With r²SCAN-D4//ωB97X-D3(BJ), we obtain for the gas-phase ligand exchange WBr5 + GeH4 → WHBr4 + GeH3Br (remark: not checked against measurements; strong spin-orbit coupling is left out) a H(TS) − H(separated reactants) at 298 K on the doublet (S = 1/2) surface of 67.6 kJ mol⁻¹.
With PBE0-D3(BJ)//ωB97X-D3(BJ), we obtain for gas-phase ligand exchange between Si(CH2CH3)(CH3)3 and Zn(C2H5)2 to form Si(CH2CH3)2(CH3)2 and Zn(C2H5)(CH3) (remark: not checked against measurements) a ΔH‡(298 K) relative to separated reactants on the singlet surface of 197.4 kJ mol⁻¹.
With ωB97M-V//ωB97X-D3(BJ), we obtain for the gas-phase reaction MoBr4 + H2O2 → Mo(OOH)Br3 + HBr (remark: this method missed its lab check on activation energies) an activation enthalpy at 298 K relative to the separated reactants on the triplet surface of 8.7 kJ mol⁻¹.
With ωB97M-V//ωB97X-D3(BJ), we obtain for the gas-phase oxidative addition RhCl(CO) + HF → RhHClF(CO) (remark: this method missed its lab check on activation energies) a ΔH‡(298 K) relative to separated reactants on the singlet surface of 59.0 kJ mol⁻¹.